Calculated properties

Compound & Symmetry & System & Theory & Remark & Result \\
\hline
3C-carborundum & - & zinc atom occupying a carbon lattice site (ZnC), q = +4, Zn relaxed into a vacancy–Zn_i-like complex, phonon–electron scattering omitted, n$_{def}$ = 1 × 10^20 cm^-3 & HSE06 (partly with r2SCAN force constants) + T-matrix and Boltzmann transport & the same calculation in r2SCAN missed its lab check on dopants that give free carriers; the defect's scattering is probably a little low; may not be converged in the phonon mesh; from a small supercell, whose images affect the defect strongly & reduction of the lattice thermal conductivity at 300 K 68 %; added thermal resistivity at 300 K 4.0 m K/kW \\
bixbyite diindium trioxide & - & nickel atom occupying an indium lattice site (NiIn), 1 × 10²⁰ cm⁻³ defects in the +1 charge state on S$_6$ indium sites, excluding phonon scattering by free carriers & PBEsol (partly with r2SCAN force constants) + T-matrix and Boltzmann transport & the same calculation in r2SCAN missed its lab check on dopants that give free carriers; the defect's scattering is probably a little low; the change in the bonds probably reaches beyond the atoms calculated & mean phonon-defect scattering rate from the force-constant change alone (0.5 THz) 0.024 ns⁻¹; mean phonon-defect scattering rate from the force-constant change alone (1 THz) 0.32 ns⁻¹; mean phonon-defect scattering rate from the force-constant change alone (1.5 THz) 1.3 ns⁻¹; mean phonon-defect scattering rate from the force-constant change alone (2 THz) 4.1 ns⁻¹; mean phonon-defect scattering rate from the force-constant change alone (3 THz) 31 ns⁻¹; mean phonon-defect scattering rate from the force-constant change alone (4 THz) 51 ns⁻¹ \\
cubic molybdenum (Mo) & Im$\bar{3}$m & free-standing (111) slab, 0.91 nm thick,, [1$\bar{2}$1] transport, 10 ML slab, 300 K & RPBE on rescaled r2SCAN geometries & not checked against measurements & ballistic conductance per width (Fermi level shifted by -0.2 eV) 8.00 G₀/nm; ballistic conductance per width (Fermi level shifted by -0.1 eV) 7.49 G₀/nm; ballistic conductance per width (Fermi level shifted by +0.1 eV) 7.21 G₀/nm; ballistic conductance per width (Fermi level shifted by +0.2 eV) 6.60 G₀/nm \\
amorphous oxide with a metal composition of In:Ga:Zn = 2:2:1 & - & In atom (bonded to 5 O; 3.83 Å from the defect) at interstitial H (charge -1; as H on metal; nearest metals In at 1.8 Å, In at 1.9 Å, Ga at 2.7 Å, Ga at 3.2 Å and In at 3.4 Å) & HSE06 on r2SCAN geometries & such values missed their lab check, which had only other elements; a learned potential made the glass; usually not the lowest form at this charge & quadrupole coupling C_Q of ¹¹⁵In 156 MHz \\
intrinsic SF on (111) in a disordered face-centred cubic Au$_{0.917}$Sn$_{0.083}$ alloy & - & segregation-free & r²SCAN & this method missed its lab check & fault energy -5.5 mJ/m² \\
tetragonal germanium(IV) oxide & - & silicon atom occupying an oxygen lattice site (SiO) & r2SCAN with HSE06 band edges & a further charge may be stable & highest stable charge 4 e; lowest stable charge 1 e \\
amorphous oxide with a metal composition of In:Ga:Zn = 2:1:1 & - & O atom (neighbours In at 2.06 Å (which has 5 O), In at 2.13 Å (4 O), In at 2.25 Å (6 O), In at 2.38 Å (5 O); 2.56 Å from the defect) at interstitial H (charge -1; as H on metal; nearest metals In at 1.9 Å, In at 2.0 Å, Ga at 3.2 Å, Ga at 3.3 Å and In at 3.3 Å) & HSE06 ΔSCF on r2SCAN geometries & not checked against measurements; a learned potential made the glass; usually not the lowest form at this charge; without the cell's charged background, about 0.2 eV higher per unit of positive charge & core-level O 1s binding-energy shift (relative to its element's mean in the defect-free film) -0.07 eV \\
an isolated pair of neutral Mn and Ba atoms & - & lowest electronic state found, relative to the separate atoms & scalar-relativistic PBE0 & not checked against measurements & interaction energy (1.3 Å apart) 40.38 eV; interaction energy (1.4 Å apart) 26.14 eV; interaction energy (1.5 Å apart) 17.01 eV; interaction energy (1.6 Å apart) 11.21 eV; interaction energy (1.8 Å apart) 4.662 eV; interaction energy (2 Å apart) 2.143 eV \\
antipolar orthorhombic (Pbca) HfO2 & - & clamped to the polar phase's (011) plane at +3% biaxial strain, in its own lowest orientation & r²SCAN & not checked against measurements & energy relative to the polar Pca21 film 12.9 meV per formula unit \\
HfIrSn & P-62m & r2SCAN structure & PBEsol & - & product ρλ of resistivity and mean free path (constant mean free path, along a) 290 ×10⁻¹⁶ Ω m²; product ρλ of resistivity and mean free path (constant mean free path, along c) 13.5 ×10⁻¹⁶ Ω m²; product ρλ of resistivity and mean free path (constant mean free path, from the conductivity's mean over directions) 36.9 ×10⁻¹⁶ Ω m² \\
wurtzite AlN with Gd on 8.33% of the cation sites & - & (0001) film at -2% biaxial strain, one quasi-random Al44Gd4N48 cell & PBEsol & not checked against measurements & longitudinal sound speed along c at open circuit 9.60 km/s \\
amorphous indium gallium zinc oxide (In:Ga:Zn = 3:1:2 in atomic ratio) with interstitial oxygen & - & site hosting a peroxo group at defect charge 0, one O neighboring Zn at 2.16 Å and In at 2.21 and 2.40 Å, its partner In at 2.12 and 2.25 Å, Fermi level at the bottom of the conduction band, with respect to 1/2 O$_2$ & HISS & a learned potential made the glass; not checked against measurements, and a related check on crystals missed; one site in one model & formation energy (charge 0) 0.57 eV \\